Calculated properties

PBE+D3(BJ) run on Zn6Sr3As2PSb3 (P31m, trigonal) (remark: doubtful: it includes the strain energy of another functional's geometry) finished: heat of formation = -0.54 eV per atom